Computed values

α-PbO2-type GeO2; DFT-PBEsol (remark: doubtful); ΔE (vs. P3221 phase): -51.96 meV/atom
SiO2 (space group I41/amd, #141); vdW-DF; ΔE (vs. P3221 phase): 204.6 meV/atom
S (space group Pbam, #55); DFT-r2SCAN (remark: doubtful: it includes the strain energy of another functional's geometry); ΔE (vs. P3221 phase): 327.1 meV/atom
Se (space group Pbam, #55); WC (remark: doubtful: it includes the strain energy of another functional's geometry); ΔE (vs. P3221 phase): 91.45 meV/atom